{"compound": "Zr6Mn2Au", "space_group": "Immm", "method": "DFT-r2SCAN", "mean net atomic charge of Zr from Bader analysis [e]": 0.91, "mean net atomic charge of Mn from Bader analysis [e]": -1.59, "mean net atomic charge of Au from Bader analysis [e]": -2.28}
{"compound": "AlSc2YS6", "space_group": "R3", "method": "DFT-r2SCAN", "mean net atomic charge of Y from Bader analysis [e]": 2.04, "mean net atomic charge of Sc from Bader analysis [e]": 1.89, "mean net atomic charge of Al from Bader analysis [e]": 2.36, "mean net atomic charge of S from Bader analysis [e]": -1.36}
{"compound": "Ru2MgGe2", "space_group": "P4/mbm", "method": "DFT-r2SCAN", "mean net atomic charge of Mg from Bader analysis [e]": 1.61, "mean net atomic charge of Ru from Bader analysis [e]": -0.75, "mean net atomic charge of Ge from Bader analysis [e]": -0.06}
{"compound": "NiSc2S", "space_group": "Cmcm", "method": "DFT-r2SCAN", "mean net atomic charge of Sc from Bader analysis [e]": 1.56, "mean net atomic charge of Ni from Bader analysis [e]": -1.54, "mean net atomic charge of S from Bader analysis [e]": -1.59}
{"compound": "CeRb2Te3O12", "space_group": "R-3m", "method": "DFT-r2SCAN", "mean net atomic charge of Rb from Bader analysis [e]": 0.92, "mean net atomic charge of Ce from Bader analysis [e]": 2.46, "mean net atomic charge of Te from Bader analysis [e]": 3.50, "mean net atomic charge of O from Bader analysis [e]": -1.23}
{"compound": "CuNa2KF8", "space_group": "P-1", "method": "DFT-r2SCAN", "mean net atomic charge of K from Bader analysis [e]": 0.92, "mean net atomic charge of Na from Bader analysis [e]": 0.91, "mean net atomic charge of Cu from Bader analysis [e]": 1.81, "mean net atomic charge of F from Bader analysis [e]": -0.57}
{"compound": "Np2MnNa3N6", "space_group": "C2/m", "method": "DFT-r2SCAN", "mean net atomic charge of Na from Bader analysis [e]": 0.85, "mean net atomic charge of Mn from Bader analysis [e]": 1.50, "mean net atomic charge of Np from Bader analysis [e]": 2.30, "mean net atomic charge of N from Bader analysis [e]": -1.44}
{"compound": "BaPdAu11", "space_group": "C2/m", "method": "DFT-r2SCAN", "mean net atomic charge of Ba from Bader analysis [e]": 1.42, "mean net atomic charge of Pd from Bader analysis [e]": 0.00, "mean net atomic charge of Au from Bader analysis [e]": -0.13}
{"compound": "MnH6S4O16", "space_group": "P21/c", "method": "r²SCAN+U+rVV10", "mean net atomic charge of Mn from Bader analysis [e]": 1.68, "mean net atomic charge of H from Bader analysis [e]": 0.68, "mean net atomic charge of S from Bader analysis [e]": 4.08, "mean net atomic charge of O from Bader analysis [e]": -1.38}
{"compound": "Pt3Ra2O8", "space_group": "C2/m", "method": "DFT-r2SCAN", "mean net atomic charge of Ra from Bader analysis [e]": 1.67, "mean net atomic charge of Pt from Bader analysis [e]": 1.56, "mean net atomic charge of O from Bader analysis [e]": -1.00}
{"compound": "AgSc3S", "space_group": "Pnma", "method": "DFT-r2SCAN", "mean net atomic charge of Sc from Bader analysis [e]": 1.34, "mean net atomic charge of Ag from Bader analysis [e]": -2.25, "mean net atomic charge of S from Bader analysis [e]": -1.76}
{"compound": "PtBaGeSi2", "space_group": "I4mm", "method": "DFT-r2SCAN", "mean net atomic charge of Ba from Bader analysis [e]": 1.25, "mean net atomic charge of Pt from Bader analysis [e]": -1.54, "mean net atomic charge of Ge from Bader analysis [e]": -0.39, "mean net atomic charge of Si from Bader analysis [e]": 0.34}